crystal, symmetry, system, theory, remark, result
Hg4SnTe4Se, "Cm, No. 8", -, HSE06, -, computed minimum vertical band gap 0.960 eV
TiZr3Pt4, "Pmmm, No. 47", -, WC, -, average DOS within approximately ±0.2 eV of the Fermi level 1.006 states/eV per atom
Al2Sc3Ga2N7, "I4mm, No. 107", -, MACE-MPA-0 (machine-learned potential), -, V/N 10.3 Å³/atom
Mn3Fe2Co, "Pm, No. 6", -, PBEsol, -, a 2.397 Å; unit-cell edge length b 3.924 Å; c-axis lattice parameter 6.794 Å; D_calc 8.716 g/cm^3; mean NN distance 2.383 Å; β angle of the conventional unit cell 90.37 °
GaBN2, "P-6m2, No. 187", -, r²SCAN+rVV10, -, m_e* 0.60 mₑ
ZrFeBC, "P4/nmm, No. 129", -, PBEsol, not the ground state, D_calc 6.695 g/cm^3; mean NN distance 1.848 Å; a 3.322 Å; c-axis lattice parameter 7.636 Å; mean distance d_avg of the 5 nearest atoms from the Zr site 2.329 Å
Ga2B4As3Sb3, P3m1, -, PET-OMAD-S+D3(BJ) (machine-learned potential), -, formation energy per atom 0.17 eV per atom
Au2Cu, Cmcm, -1% biaxial strain in the (001) plane, PBEsol, -, average DOS within approximately ±0.2 eV of the Fermi level 0.269 states/eV per atom; strain energy per atom 1.644 meV atom⁻¹; average in-plane stress (tensile positive) -1.655 GPa